Computed values

Crystal  Symmetry  System  Functional  Remark  Result
monoclinic MnTiO$_{4}$  P2$_{1}$/c  -  DFT-PBEsol  -  net magnetic moment μ 0.00 μB per atom
corundum-type V$_{2}$O$_{3}$  R$\bar{3}$c  [11$\bar{2}$0] axis strained uniaxially by +3%  DFT-PBEsol  doubtful  strain energy E$_{s}$ 6.140 meV/atom; uniaxial stress (tension positive) 6.977 GPa